In$_{5}$P$_{3}$As$_{2}$ (space group I$\bar{4}$m2, tetragonal) by DFT (PBE) => lowest optical-branch frequency at the BZ center (negative for an imaginary mode) 46.15 1/cm
Co$_{2}$ZnSn(110) surface (space group P4/mmm, tetragonal), 6.4 Å thick layer by DFT (PBEsol) => work function 4.7 eV
HfNbCN (space group P3m1) by DFT (PBE) => cell parameter a 3.127 angstrom, c lattice constant 5.436 angstrom
La$_{2}$Pd$_{2}$Cd (space group P4/mbm, tetragonal) by DFT (PBEsol) => cell parameter a 7.749 angstrom, c lattice constant 3.952 angstrom
MnBiS$_{2}$Cl (space group C2/m, monoclinic), Bi$_{\mathrm{Mn}}^{×}$ defect (next to 4 Cl and 2 S), 30-atom supercell by DFT (PBEsol) => avg. 1NN radial relaxation around the defect (+ outward, − inward) 0.186 angstrom, maximum host-atom displacement Δr$_{max}$ 0.206 angstrom
TiTeSe, two-dimensional (2D) nanosheet by DFT (PBE) => calculated bandgap energy 0.0 eV
dibismuth tritelluride (Bi$_{2}$Te$_{3}$) (space group R$\bar{3}$m, rhombohedral), two-dimensional (2D) nanosheet, 3-layer by PBE+D3 => calculated smallest valence-to-conduction band gap at the same k-point 0.460 eV; vs measured: bulk Bi2Te3 (R-3m): smallest direct gap = 0.18 eV
rhombohedral Bi2Se3 (space group R-3m), sheet, 2 layers by PET-OMat-S+D3(BJ) (machine-learned potential) => energy of cleavage 0.4 J/m²
RuCuAl$_{4}$ (space group I422, tetragonal) by PET-MAD-S 1.6 (machine-learned potential) => lowest optical-branch frequency at the BZ center (negative for an imaginary mode) 130.9 1/cm
Fe$_{2}$CoNi (space group Pmma, orthorhombic) by DFT (PBEsol) => volume per atom 11 A^3/atom
Ag$_{2}$GaAlSe$_{4}$ (space group I$\bar{4}$, tetragonal), V$_{\mathrm{Ag}}^{×}$ defect (site 2 of 2), relative to the pure elements, supercell of 32 atoms by PET-OMat-S (machine-learned potential) => energy of formation 0.4 eV
orthorhombic chromium(III) vanadate by r2SCAN meta-GGA (remark: doubtful: it includes the strain energy of another functional's geometry) => enthalpy of formation -2.5 eV per atom